Q: What does optPBE-vdW give for substitutional chlorine on the oxygen site (next to 2 Al) in calcium manganese aluminum oxide (Ca₂MnAlO₅) in Ima2 (1 out of 20)?
A: The density of states within about 0.4 eV of the Fermi level is 0.067 states/eV per atom, the spin polarisation near the Fermi level is 14.58 %, the net spin moment of the cell is 16.94 μB and the largest spin moment on one atom is 3.771 μB.

Task: estimate the BEEF-vdW result for nickel zirconium germanide (Ni₂ZrGe₂) in I4/mmm.
Answer: density of states within about 0.4 eV of the Fermi level 0.649 states/eV per atom

Task: estimate the r²SCAN+rVV10 result for a neutral Ni vacancy (site 3 of 3) in Zr2PdNi3In2 in P-4m2 (32-atom cell).
Answer: density of states within about 0.4 eV of the Fermi level 0.662 states/eV per atom

Task: estimate the r2SCAN result for a neutral missing nitrogen atom in titanium tin nitride (Ti₂SnN) in P6₃/mmc (32 atoms per supercell).
Answer: density of states within about 0.4 eV of the Fermi level 0.649 states/eV per atom

Q: What does HSE06 give for hafnium gallium carbide (Hf₅Ga₂C₃) in P-1?
A: The density of states within about 0.4 eV of the Fermi level is 0.213 states/eV per atom.

Q: What does r²SCAN+SOC give for substitutional germanium on the silicon site (5-fold site) in strontium nickel silicide (SrNiSi₃) in I4mm (1 out of 27)?
A: The density of states within about 0.4 eV of the Fermi level is 0.308 states/eV per atom.

Task: estimate the PBEsol result for substitutional cadmium on the aluminum site (next to 6 Al, 3 Co, 4 Rh and 1 Ru) in RuRh₂Co₂Al₅ intermetallic in Cm (1 out of 15) (remark: doubtful: it relaxed to a cell whose proportions differ from the given one's by over 8%).
Answer: density of states within about 0.4 eV of the Fermi level 0.308 states/eV per atom

Task: estimate the r²SCAN+SOC result for RuIr₅ intermetallic in Cmmm.
Answer: density of states within about 0.4 eV of the Fermi level 0.846 states/eV per atom

Q: What does r²SCAN+SOC give for substitutional indium on the cadmium site in CdBi₂ intermetallic in I4₁22 (1 out of 8)?
A: The density of states within about 0.4 eV of the Fermi level is 0.213 states/eV per atom.

Q: What does r²SCAN-L give for 6R-tantalum(IV) selenide?
A: The density of states within about 0.4 eV of the Fermi level is 0.557 states/eV per atom.

Task: estimate the r2SCAN result for Se1 Si2 Te1 Zr2 in P4mm (remark: doubtful).
Answer: density of states within about 0.4 eV of the Fermi level 0.179 states/eV per atom

Task: estimate the r²SCAN-L result for a neutral palladium-on-hafnium antisite defect in Hf₂Pd₉Sn intermetallic in P4/mmm (24 atoms per supercell).
Answer: density of states within about 0.4 eV of the Fermi level 0.525 states/eV per atom

Task: estimate the HSE06+D3(BJ) result for substitutional vanadium on the tantalum site in tantalum palladium sulfide (Ta₂PdS₆) in C2/m (dopant: V, 16.7%) (remark: doubtful: the average over energy may be far from the value at the Fermi level itself, and can even change the other way).
Answer: density of states within about 0.4 eV of the Fermi level 0.071 states/eV per atom

Task: estimate the r2SCAN result for W substituting for Ti (site 5 of 5) in Hf2ZrTi5N8 in R3m (20% W).
Answer: density of states within about 0.4 eV of the Fermi level 0.398 states/eV per atom

Q: What does optB88-vdW give for substitutional strontium on the barium site (4-fold site) in barium arsenide (Ba₅As₂) in C2/c (dopant: Sr, 10%)?
A: The density of states within about 0.4 eV of the Fermi level is 0.942 states/eV per atom.

Task: estimate the vdW-DF-cx result for a neutral missing zirconium atom (site 1 of 2) in zirconium indium sulfide (Zr₂InS₄) in P2/m (28 atoms per supercell).
Answer: density of states within about 0.4 eV of the Fermi level 0.058 states/eV per atom

Task: estimate the HSE06 result for Sn substituting for Ga in YPt6Ga in P4/mmm (1 in 4).
Answer: density of states within about 0.4 eV of the Fermi level 0.468 states/eV per atom

Task: estimate the r²SCAN+SOC result for substitutional tantalum on the titanium site in TiNb₂Ga₂ intermetallic in P4/mbm (1 out of 6).
Answer: density of states within about 0.4 eV of the Fermi level 0.666 states/eV per atom

Task: estimate the PBEsol result for substitutional sulfur on the oxygen site (site 2 of 2) in sodium barium tantalum oxide (NaBaTa₂O₆) in C2/m (1 out of 18).
Answer: density of states within about 0.4 eV of the Fermi level 0.174 states/eV per atom

Q: What does r²SCAN+SOC give for substitutional antimony on the tin site (5-fold site) in SrRh₂Sn₂ intermetallic in Cmme (1 out of 12)?
A: The density of states within about 0.4 eV of the Fermi level is 0.575 states/eV per atom.

Task: estimate the vdW-DF-cx result for ruthenium nickel silicide (RuNi₃Si₄) in R3.
Answer: density of states within about 0.4 eV of the Fermi level 0.304 states/eV per atom

Q: What does r²SCAN+SOC give for a neutral missing aluminum atom (4-fold site) in Sr₂AuZn₄Al₃ intermetallic in P-4m2 (40 atoms per supercell)?
A: The density of states within about 0.4 eV of the Fermi level is 0.421 states/eV per atom.

Task: estimate the PBEsol result for calcium tantalum carbide (CaTa₂₆C₂₇) in Fm-3m.
Answer: density of states within about 0.4 eV of the Fermi level 0.293 states/eV per atom

Task: estimate the HSE06 result for Sc₂Ti₂MoAl₃ intermetallic in F222 (remark: doubtful: the average over energy may be far from the value at the Fermi level itself, and can even change the other way).
Answer: density of states within about 0.4 eV of the Fermi level 0.379 states/eV per atom

Q: What does MVS give for ScHfPtPd in F-43m?
A: The density of states within about 0.4 eV of the Fermi level is 0.801 states/eV per atom.

Task: estimate the r²SCAN-L result for substitutional lutetium on the niobium site in A15 Nb₃Ir (dopant: Lu, 8.33%).
Answer: density of states within about 0.4 eV of the Fermi level 0.696 states/eV per atom

Q: What does r²SCAN+SOC give for lanthanum zinc silicide (LaZn₃Si) in I4mm?
A: The density of states within about 0.4 eV of the Fermi level is 0.275 states/eV per atom.

Task: estimate the r2SCAN result for niobium(III) nitride (NbN) in Pm-3m.
Answer: density of states within about 0.4 eV of the Fermi level 0.698 states/eV per atom

Q: What does HSE06 give for substitutional zinc on the gallium site in C1 Ga1 N1 Sc3 in P-3m1 (1 out of 6)?
A: The density of states within about 0.4 eV of the Fermi level is 0.402 states/eV per atom.

Q: What does r²SCAN+rVV10 give for substitutional molybdenum on the germanium site in hafnium germanide (Hf₃Ge₂) in P4/mbm (1 out of 12)?
A: The density of states within about 0.4 eV of the Fermi level is 0.591 states/eV per atom.

Task: estimate the PBEsol result for a neutral missing tungsten atom (14-fold site) in Nb₅W₄Al intermetallic in P4/mmm (40 atoms per supercell).
Answer: density of states within about 0.4 eV of the Fermi level 0.712 states/eV per atom

Q: What does rVV10 give for a neutral missing sulfur atom (next to 3 Ta) in Hf2 S2 Se4 Ta1 in P3m1 (36 atoms per supercell)?
A: The density of states within about 0.4 eV of the Fermi level is 0.271 states/eV per atom.